Simulation summary

Task: estimate the PBEsol result for tetragonal Rb2TiBrCl5 (I4mm) (+1.5% [110] uniaxial strain).
Answer: theoretical smallest direct gap 1.779 eV

Task: estimate the PBEsol result for cubic calcium scandium gold sulfide (Ca2ScAuS6) (Fm-3m).
Answer: formation energy -0.85 eV/atom

Task: estimate the LDA result for orthorhombic GeH3Cl (Cmc2_1) (-2% (001) biaxial strain) (remark: doubtful).
Answer: hole mass (harmonic mean over directions) 1.539 m_e

Task: estimate the HSE06 result for tetragonal Sc-Hf-Ru-In compound ScHfRuIn (P4mm).
Answer: theoretical band gap 0.00 eV

Task: estimate the PBEsol result for CaAgCl6 (R-3m) (on the lattice of BaAgCl6).
Answer: density of states within about 0.2 eV of the Fermi level 0.263 states/eV per atom

Task: estimate the r²SCAN result for Sc3O (P6322).
Answer: lattice constant a 5.650 Å, lattice constant c 5.213 Å, density 3.477 g/cm³ and mean distance to the nearest neighbour 2.251 Å

Q: What does rSCAN give for monoclinic vanadium silver gold sulfide (V4AgAuS8) (Cm) (at 3 gigapascals)?
A: The theoretical band gap is 0.00 eV.

Q: What does r²SCAN give for monoclinic silver iron gallium telluride (AgFe2GaTe4) (C2)?
A: The theoretical band gap is 0.00 eV.

Q: What does evGW0@PBEsol give for Sr2SnTe3 (P-3m1)?
A: The theoretical smallest direct gap is 2.046 eV.

Q: What does PBEsol give for tetragonal barium cadmium oxide (Ba4CdO5) (I4/m) (remark: doubtful)?
A: The hole mass (harmonic mean over directions) is 1.175 m_e.

Task: estimate the PBEsol+SOC result for tetragonal manganese carbide (Mn2C) (I4/mcm).
Answer: density of states within about 0.2 eV of the Fermi level 1.014 states/eV per atom, largest spin moment on one atom 0.306 μB and largest orbital moment on one atom, in size 0.003 μB

Q: What does SevenNet-0 (machine-learned potential) give for hexagonal Co-Cu compound CoCu7 (P-6m2)?
A: The shear modulus (Hill average) is 28.57 GPa, the Young's modulus (Hill average) is 79.28 GPa, the elastic constant C11 is 178.2 GPa, the elastic constant C12 is 113.0 GPa, the elastic constant C13 is 60.35 GPa and the elastic constant C33 is 231.2 GPa.

Task: estimate the v2-sregTM result for tetragonal Ti2Co2Cu2GaAl (P-4m2).
Answer: density of states within about 0.2 eV of the Fermi level 0.906 states/eV per atom

Task: estimate the PBEsol result for orthorhombic SbGa2Al4P7 (Imm2).
Answer: volume 21.5 Å³/atom

Task: estimate the B3LYP result for Ge7Si (P-4m2) (-2.4% biaxial strain in the (001) plane, other dimensions held) (remark: doubtful: the k-mesh, or the interpolation on it, may be too coarse).
Answer: theoretical smallest direct gap 1.804 eV

Q: What does r²SCAN give for monoclinic SrCa3Zn2N2As2 (Pm)?
A: The formation energy is -1.05 eV/atom.

Q: What does r²SCAN give for orthorhombic LaZn2Si2N (Cmmm) (lattice parameters set to LaMn2Si2N values)?
A: The theoretical band gap is 0.00 eV.

Task: estimate the PBEsol+U result for rhombohedral chromium gallium fluoride (CrGaF6) (R-3).
Answer: largest spin moment on one atom 2.943 μB

Q: What does HSE06 give for tetragonal Cs2HfBr5I (I4mm) (+1% (110) biaxial strain)?
A: The theoretical band gap is 3.88 eV.

Task: estimate the WC result for trigonal Hf3NbC2Si2 (P3m1).
Answer: density of states within about 0.4 eV of the Fermi level 0.406 states/eV per atom

Task: estimate the r²SCAN result for Ti2CrCoPt2Al2 (F222) (remark: doubtful).
Answer: net magnetic moment 0.13 μB/atom

Task: estimate the MACE-MPA-0 (machine-learned potential) result for tetragonal InGa2BN4 (P-4m2).
Answer: volume 10.8 Å³/atom

Q: What does vdW-DF give for HfZrAl (P63/mmc)?
A: The bulk modulus is 105 GPa.

Task: estimate the HSE06 result for rhombohedral LiCo2IO6 (R3) (-0.75% (10-10) biaxial strain).
Answer: volume 9.7 Å³/atom

Task: estimate the PET-OMat-S (machine-learned potential) result for cubic Mn-Cr-Al compound MnCr4Al (F-43m).
Answer: shear modulus (Hill average) 78.08 GPa, Young's modulus (Hill average) 204.9 GPa, elastic constant C11 281.8 GPa, elastic constant C12 132.2 GPa, elastic constant C44 80.38 GPa and Poisson's ratio (Hill average) 0.312

Q: What does SCAN give for tetragonal zirconium tantalum nitride (Zr4TaN4) (I4/m)?
A: The formation energy is -1.71 eV/atom.

Q: What does r²SCAN give for SrPtSn (P213) (on the lattice of SrPtGe)?
A: The reflectance at 589 nm is 52.81 %, the refractive index at 589 nm is 2.792, the extinction coefficient at 589 nm is 3.047, the refractive index at 193 nm is 1.342 and the extinction coefficient at 193 nm is 1.303.

Q: What does r²SCAN give for tetragonal Mg-V-Co compound MgV4Co5 (P4/mmm) (remark: doubtful)?
A: The density of states within about 0.2 eV of the Fermi level is 0.487 states/eV per atom and the largest spin moment on one atom is 1.512 μB.

Task: estimate the HSE06+D3(BJ) result for monoclinic HfZrSeO5 (Pm) (remark: doubtful: it includes the strain energy of another functional's geometry).
Answer: formation energy -2.48 eV/atom

Task: estimate the HSE06 result for Ta3In2Te6 (R32).
Answer: volume 28.6 Å³/atom

Task: estimate the PET-OMat-S (machine-learned potential) result for LaNiCu2 (R3m) (remark: without LO-TO splitting).
Answer: highest zone-center phonon frequency 234 cm-1

Q: What does PET-OMAD-S (machine-learned potential) give for tetragonal Mg2GeSiN4 (I-4)?
A: The shear modulus (Hill average) is 84.50 GPa, the Young's modulus (Hill average) is 215.9 GPa, the elastic constant C11 is 269.4 GPa, the elastic constant C12 is 95.62 GPa, the elastic constant C13 is 140.3 GPa and the elastic constant C33 is 179.2 GPa.